Calculated properties

B3LYP gives K$_{2}$PtBr$_{4}$ (potassium tetrabromoplatinate) (P4/mmm) ((001) biaxial strain, ε$_{∥}$ = +2.4%, ε$_{⊥}$ = 0) a calculated band-gap energy of 3.14 eV.
PET-OMAD-S (machine-learned potential) gives ordered Zn$_{0.5}$Cd$_{0.5}$Se (P3m1) an incompressibility of 55 GPa.